{"formula": "AgGaGeSe4", "sg": "I-4", "case": "uniaxial strain ε = +2.4% along [100]", "xc": "GGA-PBEsol", "remark": "without LO-TO splitting", "maximum zone-center phonon frequency (no LO-TO splitting) [cm⁻¹]": 271}
{"formula": "W3MoS2Se6", "sg": "P3m1", "case": "+1.5% (0001) biaxial strain", "xc": "r2SCAN+D3(BJ)", "remark": "without LO-TO splitting", "maximum zone-center phonon frequency (no LO-TO splitting) [cm⁻¹]": 417}
{"formula": "TiCoSi", "sg": "P4/nmm", "xc": "SevenNet-l3i5 (machine-learned potential)", "remark": "without LO-TO splitting", "maximum zone-center phonon frequency (no LO-TO splitting) [cm⁻¹]": 394}
{"formula": "InCu2Sn4", "sg": "R-3m", "case": "+2% (11-20) biaxial strain", "xc": "PET-OMAD-S (machine-learned potential)", "remark": "without LO-TO splitting", "maximum zone-center phonon frequency (no LO-TO splitting) [cm⁻¹]": 152}
{"formula": "K2CuIrH6", "sg": "P-3m1", "xc": "PBEsol0+SOC", "remark": "without LO-TO splitting", "maximum zone-center phonon frequency (no LO-TO splitting) [cm⁻¹]": 2014}
{"formula": "LiTaO2", "sg": "P6_3/mmc", "xc": "DFT-LDA", "remark": "without LO-TO splitting", "maximum zone-center phonon frequency (no LO-TO splitting) [cm⁻¹]": 693}
{"formula": "SrCuO6I", "sg": "P312", "xc": "AM05", "remark": "doubtful; without LO-TO splitting", "maximum zone-center phonon frequency (no LO-TO splitting) [cm⁻¹]": 642}
{"formula": "InAl2As2Sb", "sg": "Pm", "xc": "SevenNet-0+D3(BJ) (machine-learned potential)", "remark": "without LO-TO splitting", "maximum zone-center phonon frequency (no LO-TO splitting) [cm⁻¹]": 320}